When the (011̄8) facet of La₄Sb₃S (R3̄m) is calculated with r2SCAN, the electron work function is 3.28 eV. We ran r2SCAN on the (112̄0) facet of Ru₃LuB₂ (P6/mmm) and found that its electron work function is 4.02 eV.